Simulation summary

Crystal & System & Method & Remark & Infrared intensity (per cell, field normal to the surface) [km/mol] \\
\hline
a-SiO2 surface at a coverage of 4.1 OH/nm² & band of the bend of OH bonded to Si (mixed with the Si-O stretch of OH bonded to Si; motion of the slab's own bonds; the higher in wavenumber of 2 such; one mode per cell) at the reacting site before the step O-H* + O-Hf(NEtMe)3* → (O)2Hf(NEtMe)2* + HNEtMe (earlier: Hf(NEtMe)4 binds at O-H and loses NEtMe as HNEtMe), cell area 1.5 nm² & r2SCAN+rVV10 & not checked against measurements; one small patch, and a learned potential made the glass & 0.2 \\
Si(110):H with one H on every atop site & band of the symmetric C-H stretch of CH3 bonded to Si (3 modes per cell) at the reacting site after the step Si-H* + SiMe3(NMe2) → Si-SiMe3* + HNMe2, cell area 1.3 nm² & PBEsol & not checked against measurements; the product may have lower forms & 7.5 \\